{"compound": "m-hafnium oxide", "system": "Zr_Hf–Ti_Hf, charge +1, spin 1/2, about C1 symmetry, nucleus: Zr with 7 O at 2.03 to 2.24 Å, part of the defect, 2.24 Å from the atom with the most spin", "method": "r²SCAN on HSE06 geometries", "remark": "not checked against measurements", "⁹¹Zr quadrupole coupling constant CQ [MHz]": -33.2}
{"compound": "monolayer of MoS2, then modified (S replaced by 2 O: 2.9 per nm²)", "system": "recoil ejection of O from the surface, 7.327 eV primary knock-on atom O in the topmost position, 1 O–Mo bond to the slab, directed along the normal toward vacuum, 1.40 nm² cell, 0 K, one simulation", "method": "r²SCAN molecular dynamics", "pull-back force on O at 6.16 fs [eV/Å]": 5.67, "pull-back force on O at 14.32 fs [eV/Å]": 3.16, "pull-back force on O at 25.3 fs [eV/Å]": 1.66, "pull-back force on O at 39.79 fs [eV/Å]": 0.84, "pull-back force on O at 60.45 fs [eV/Å]": 0.29}